{"formula": "a-La₀.₉Ca₀.₁O₁.₄₅/GaN interface", "xc": "r2SCAN with hybrid band edges", "remark": "a learned potential made the glass; this method failed a lab check: barrier for electrons", "CBO (La₀.₉Ca₀.₁O₁.₄₅ − GaN) [eV]": 1.456}
{"formula": "crystalline NbZrN2 on amorphous HfO2 with 7 O/nm² between them", "xc": "r2SCAN", "remark": "a learned potential made the glass; this method failed its lab check", "effective work function of the metal on the dielectric [eV]": 4.671}
{"formula": "P213 PtAl(100) on F-43m AlP(100)", "xc": "r2SCAN+rVV10", "minimum distance across the interface d_min [Å]": 2.32}
{"formula": "Fm-3m ZrO2(110) on Fm-3m Cu(110)", "xc": "r2SCAN+rVV10", "remark": "this method missed its lab check", "film ε∞,zz (z along the surface normal)": 5.33}
{"formula": "Ag(001) on YF3(001) (β-YF3 structure)", "xc": "r2SCAN+rVV10", "remark": "this method failed a lab check: a work of adhesion's change between two substrates", "interfacial cleavage energy [J m⁻²]": 0.56, "effective work of adhesion min(W_sep, 2γ_metal) [J m⁻²]": 0.56, "equilibrium wetting angle θeq [deg]": 124}
{"formula": "orthorhombic MgB₄ (100)/rhombohedral ZnTiO₃ (0001)", "xc": "r2SCAN+rVV10 with HSE06 band edges", "VBO (MgB₄ − ZnTiO₃) [eV]": 3.99, "CBO (MgB₄ − ZnTiO₃) [eV]": -0.09}
{"formula": "Al(111) on TaN(11−20) (ε-TaN structure)", "xc": "r2SCAN+rVV10", "interfacial separation [Å]": 1.92}
{"formula": "tetragonal Hf₃Ge₂ (110) grown on monoclinic AlGa₃N₄ (010) [wurtzite (11-20)]", "xc": "r2SCAN+rVV10", "remark": "this method failed a lab check: work of separation", "work of separation (WoS) [J m⁻²]": 2.63}
{"formula": "Fd-3m ZrW2(100) on I-42m Cu2HgGeS4(001)", "xc": "r2SCAN+rVV10", "remark": "this method failed a lab check: work of separation", "work of separation (WoS) [J m⁻²]": 4.07}
{"formula": "CdTa/a-ZrO₂ stack", "xc": "r2SCAN with HSE06 band edges", "remark": "a learned potential made the glass; doubtful", "p-type barrier height [eV]": 4.066}
{"formula": "interface between Ni (111) and PdSi (011)", "xc": "r2SCAN+rVV10", "remark": "this method failed its lab check", "interfacial cleavage energy [J m⁻²]": 3.53, "effective work of adhesion min(W_sep, 2γ_metal) [J m⁻²]": 3.53, "equilibrium wetting angle θeq [deg]": 65}
{"formula": "orthorhombic IrGe (001) grown on C15 PrPt₂ (100)", "xc": "r2SCAN+rVV10", "work of separation (WoS) [J m⁻²]": 3.12, "minimum distance across the interface d_min [Å]": 2.43, "Φ(IrGe) − Φ(PrPt₂) [eV]": 1.88}
{"formula": "α-CaF₂ (111) grown on cubic Fe (111)", "xc": "r2SCAN+rVV10", "remark": "this method missed its lab check", "film ε∞,zz (z along the surface normal)": 2.21}
{"formula": "largely disordered HfRu/a-ZrO₂ stack, with 7 O/nm² at the interface", "xc": "r2SCAN", "remark": "a learned potential made the glass", "vacuum work function of the separated metal slab [eV]": 4.231}
{"formula": "a-Ta₂Zr₂O₉/Si interface", "xc": "dielectric-dependent PBE0", "remark": "a learned potential made the glass; this method failed its lab check", "computed forbidden gap width of the dielectric [eV]": 5.552}
{"formula": "hexagonal TaB₂ (0001) on tetragonal Ga₂AsP (100) [zincblende (110)]", "xc": "r2SCAN+rVV10 with HSE06 band edges", "remark": "this method failed a lab check: a barrier's change between two metals on one substrate", "n-type barrier height [eV]": 0.78, "p-type barrier height [eV]": 0.98}
{"formula": "cubic KBr (100)/cubic Mg₂Si (110)", "xc": "r2SCAN+rVV10 with HSE06 band edges", "VBO (KBr − Mg₂Si) [eV]": -4.11, "CBO (KBr − Mg₂Si) [eV]": 0.87}
{"formula": "tetragonal MoO₂ (100) on cubic RbF (100)", "xc": "r2SCAN+rVV10 with HSE06 band edges", "remark": "this method failed a lab check: a barrier's change between two metals on one substrate", "n-type barrier height [eV]": 6.35, "p-type barrier height [eV]": 1.39}
{"formula": "crystalline Ag/a-Al₂O₃ stack, with 2 O/nm² at the interface", "xc": "r2SCAN with HSE06 band edges", "remark": "a learned potential made the glass; doubtful", "p-type barrier height [eV]": 3.135}
{"formula": "hexagonal BaAg₅ (101̄0) grown on cubic YSb (100)", "xc": "r2SCAN+rVV10", "work of separation (WoS) [J m⁻²]": 1.09, "minimum distance across the interface d_min [Å]": 2.64, "Φ(BaAg₅) − Φ(YSb) [eV]": 0.06}
{"formula": "TaN (101̄0) (P6̄2m) grown on rhombohedral Ga₂O₃ (0001)", "xc": "r2SCAN+rVV10", "minimum distance across the interface d_min [Å]": 1.93, "interfacial dipole [eV]": 0.09}
{"formula": "a-B₀.₉Ti₀.₁O₁.₅₅/GaP interface", "xc": "r2SCAN", "remark": "a learned potential made the glass; this method failed its lab check", "density ρ of the insulating film [g cm⁻³]": 1.670, "high-frequency dielectric constant of the insulator": 2.120}
{"formula": "NaCl-type NdN (100) grown on monoclinic Lu₂WO₆ (101)", "xc": "r2SCAN+rVV10", "work of separation (WoS) [J m⁻²]": 1.58, "minimum distance across the interface d_min [Å]": 1.94, "interfacial dipole [eV]": -1.82}
{"formula": "cubic YZn (111) grown on hexagonal WSe₂ (0001)", "xc": "r2SCAN+rVV10", "minimum distance across the interface d_min [Å]": 2.84, "interfacial dipole [eV]": -1.50}
{"formula": "rutile-type RuO₂ (100) grown on pyrochlore-type La₂Zr₂O₇ (110)", "xc": "r2SCAN+rVV10", "minimum distance across the interface d_min [Å]": 1.93, "interfacial dipole [eV]": 1.53}
{"formula": "cubic BP (110) grown on B3 AlSb (110)", "xc": "r2SCAN+rVV10", "work of separation (WoS) [J m⁻²]": 1.45, "minimum distance across the interface d_min [Å]": 2.24, "interfacial dipole [eV]": 1.01}
{"formula": "interface between Ti (0001) and Al-terminated Ti₂AlN (0001)", "xc": "r2SCAN+rVV10", "interfacial separation [Å]": 2.25}
{"formula": "cubic NbC (100) grown on tetragonal MoO₂ (001)", "xc": "r2SCAN+rVV10", "work of separation (WoS) [J m⁻²]": 1.59, "minimum distance across the interface d_min [Å]": 1.97, "Φ(NbC) − Φ(MoO₂) [eV]": -0.81}
{"formula": "trigonal Sb₂Te (0001) grown on orthorhombic BaZnF₄ (110)", "xc": "r2SCAN+rVV10", "remark": "this method failed a lab check: work of separation", "work of separation (WoS) [J m⁻²]": 0.28}
{"formula": "interface between Rh (001) and diamond-type C (110)", "xc": "r2SCAN+rVV10 with HSE06 band edges", "n-type barrier height [eV]": 4.09}
{"formula": "a-La₀.₇Ca₀.₃O₁.₃₅/4H-SiC interface", "xc": "r2SCAN with hybrid band edges", "remark": "a learned potential made the glass", "VBO (4H-SiC − La₀.₇Ca₀.₃O₁.₃₅) [eV]": 1.976}
{"formula": "cubic Cu₃Au (111) grown on orthorhombic PbO (100)", "xc": "r2SCAN+rVV10", "minimum distance across the interface d_min [Å]": 2.77, "interfacial dipole [eV]": 1.31}